(101) surface of α-cristobalite SiO₂ with 4.9 Q³ silanols/nm², band of the O-H stretch of weakly hydrogen-bonded OH bonded to Si (the higher in wavenumber of 2 such; 3 modes per cell) at the reacting site before the step O-H* + Hf(OMe)4 → O-Hf(OMe)3* + MeOH, 1.6 nm² supercell by GGA-PBEsol (remark: such values missed their lab check in r2SCAN+rVV10) -> harmonic vibrational frequency (intensity-weighted average) 3588 cm^-1
(0001) face of beta-Si₃N₄ carrying 6.0 NH₂ sites and 6.0 NH sites per nm², band of the Si-N stretch of NH2 bonded to Si (one mode per cell) at the reacting site after the step N-H* + SiMe3Cl → N-SiMe2Cl* + CH4, 1.5 nm² supercell by r2SCAN+rVV10 (remark: such values missed their lab check in r2SCAN+rVV10; the product may have lower forms) -> harmonic vibrational wavenumber ν̃ 849 cm^-1, harmonic frequency of the deuterated isotopologue (D replacing H) 807 cm^-1